PW91 run on tetragonal CrAu4 (No. 87), (110) surface, 13.8 Å thick layer (remark: doubtful: it includes the strain energy of another functional's geometry) finished: E_surf = 1.0 J m⁻²
SevenNet-l3i5 (machine-learned potential) run on CrTi3ZrN5 (I4mm), (110) surface, 4.3 Å film finished: E_surf = 1.1 J m⁻²
DFT (PBEsol) run on theta-Al2O3, (100) surface, 22.9 Å thick layer finished: E_surf = 0.8 J m⁻²; vs experiment: Al2O3 (phase not stated): mean surface energy = 0.905 J/m² (polycrystal)
RPBE run on trigonal ZnSnN2 (No. 156), (11-20) surface, 3.4 Å thick layer (remark: doubtful: it includes the strain energy of another functional's geometry) finished: E_surf = 1.0 J m⁻²
DFT-LDA run on orthorhombic MgGeN2, (100) surface, 13.9 Å thick layer (remark: doubtful: it includes the strain energy of another functional's geometry) finished: E_surf = 1.9 J m⁻²
PET-OMAD-S (machine-learned potential) run on OsRuAl4 (C2/m), (110) surface, 11.8 Å film finished: E_surf = 2.3 J m⁻²
r2SCAN meta-GGA run on orthorhombic NbWO4 (No. 65), (100) surface, 10.5 Å thick layer finished: E_surf = 1.7 J m⁻²
DFT (PBE) run on monoclinic WTi5C6 (No. 12), (100) surface, 12.8 Å thick layer (remark: doubtful: it includes the strain energy of another functional's geometry) finished: E_surf = 1.6 J m⁻²
DFT (PBE) run on stishovite (SiO2), (100) surface, 14.8 Å thick layer finished: E_surf = 1.0 J m⁻²; vs experiment: SiO2 (amorphous): mean surface energy = 0.259 J/m² (296 K, heat of solution)
PET-OMat-S (machine-learned potential) run on ScTlS2 (P63/mmc), (11-20) surface, 7.5 Å film finished: E_surf = 0.4 J m⁻²
DFT-LDA run on L1₁-ordered PtCu, (10-10) surface, 4.7 Å thick layer (remark: doubtful: it includes the strain energy of another functional's geometry) finished: E_surf = 2.6 J m⁻²
DFT (PBEsol) run on monoclinic ScAlO3 (No. 12), (100) surface, 12.3 Å thick layer finished: E_surf = 0.6 J m⁻²
DFT (PBE) run on omega-phase Hf, (0001) surface, 16.2 Å thick layer (remark: doubtful: it includes the strain energy of another functional's geometry) finished: E_surf = 1.7 J m⁻²
r2SCAN meta-GGA run on rhombohedral MgCuO3 (No. 148), (0001) surface, 13.7 Å thick layer finished: E_surf = 0.9 J m⁻²
r2SCAN+D3(BJ) run on orthorhombic PbSn3O8 (No. 65), (010) surface, 10.3 Å thick layer (remark: doubtful: it includes the strain energy of another functional's geometry) finished: E_surf = 1.4 J m⁻²
DFT (PBE) run on monoclinic FeTeS (No. 14), (010) surface, 5.9 Å thick layer (remark: doubtful) finished: E_surf = 0.3 J m⁻²
WC run on fcc Ir, (001) surface, 13.4 Å thick layer (remark: doubtful: it includes the strain energy of another functional's geometry) finished: E_surf = 3.3 J m⁻²
WC run on TiWRh2 (P4/mmm), (110) surface, 9.8 Å film (remark: doubtful: it includes the strain energy of another functional's geometry) finished: E_surf = 2.8 J m⁻²
DFT (PBEsol) run on brookite TiO2, (010) surface, 13.8 Å thick layer finished: E_surf = 1.0 J m⁻²; vs experiment: TiO2 (brookite, Pbca): mean surface energy = 1 J/m² (calorimetry)
PET-MAD-S 1.6 (machine-learned potential) run on Ta2TiC3 (P-3m1), (10-10) surface, 5.4 Å film finished: E_surf = 4.0 J m⁻²
r2SCAN meta-GGA run on theta-Al2Cu, (101) surface, 5.6 Å thick layer finished: E_surf = 1.2 J m⁻²
DFT-LDA run on Ga2Al2SbAs3 (R3m), (11-20) surface, 4.1 Å film (remark: doubtful: it includes the strain energy of another functional's geometry) finished: E_surf = 0.6 J m⁻²
MS2 run on orthorhombic ordered Hf0.5Ti0.5Ge (No. 38), (010) surface, 7.6 Å thick layer (remark: doubtful: it includes the strain energy of another functional's geometry) finished: E_surf = 1.9 J m⁻²
PET-OMat-S (machine-learned potential) run on hexagonal MnCo (No. 187), (11-20) surface, 3.7 Å thick layer finished: E_surf = 2.8 J m⁻²